formula	symmetry	system	functional	result
tetragonal ordered Ba₀.₅Sr₀.₅ZrO₃	I4̄2m, No. 121	-	MACE-MPA-0+D3(BJ) (machine-learned potential)	formation enthalpy -3.47 eV atom⁻¹
cubic Laves phase HfZn₂	-	Nb_Hf, 1 out of 8	DFT (PBEsol)	length of lattice vector a 7.208 Å; mean dopant-site bond length (CN = 16) 2.998 Å; volumetric strain based on volume per atom -1.059 %
monoclinic ordered Ga₀.₆Al₀.₄P₀.₂As₀.₈	Cm, No. 8	-	DFT (PBE)	CBM effective mass 0.07 m_0
Li2PdO2	Immm	(010) surface, 7.6 Å film	DFT (PBEsol)	VBM depth below vacuum 4.05 eV
L10 TiGa	-	(110) face, 9.8 Å thick film	DFT (PBEsol)	workfunction 4.08 eV
InGa2PSbAs	P1	-	DFT (PBEsol)	energy of mixing ΔE_mix (reference states: InGa₂PAs₂ and InGa₂PSb₂, both in space group Imm2) 9.851 meV/atom
monoclinic ordered Hf₀.₅Zr₀.₅S₂	C2/m, No. 12	-	PBE0@PBE	calculated direct gap Eg,dir 2.333 eV
MnNbAs2	-	(10-10) film, about 9 Å thick, with P for the outermost As	DFT (PBE)	magnetic moment 0.88 μB per atom